Simulation summary

formula	symmetry	theory	result
MoO2Br2	Cc	r2SCAN+rVV10	mass per unit volume 4.27 g cm⁻³; formation energy ΔE_cp relative to the most competing phases -33 meV atom⁻¹; cohesive energy E_c 4.35 eV per atom
RbF2	I4/mmm	PBE0	theoretical smallest direct band-gap energy E_g,dir 4.83 eV; mass per unit volume 3.04 g cm⁻³; formation energy ΔE_cp relative to the most competing phases 57 meV atom⁻¹
Zn2Co2La	I4/mmm	r2SCAN meta-GGA	maximum local moment m_max 1.41 Bohr magnetons; μ_0M 0.00 T; modulus of the electron spin polarization P(E_F) 0.0 %; energy by which FM order is favored over the best competing order -38 meV per magnetic atom
Li3PSe4	I-43m	HSEsol	magnetic moment 0.00 μB per atom
PdCs2Sb2	Cmcm	r2SCAN meta-GGA	mass per unit volume 5.11 g cm⁻³; formation energy ΔE_cp relative to the most competing phases -63 meV atom⁻¹; cohesive energy E_c 2.74 eV per atom
Ca3Cs2Br8	R-3m	r2SCAN meta-GGA	volume 45.2 Å³ per atom
Pt3Y2Si	Pc	r2SCAN meta-GGA	formation energy -1.28 eV per atom
Pb3AgZr5	P6_3/mcm	r2SCAN meta-GGA	mass per unit volume 9.75 g cm⁻³; formation energy ΔE_cp relative to the most competing phases -10 meV atom⁻¹; cohesive energy E_c 4.76 eV per atom; Fermi-level density of states 0.80 per eV per atom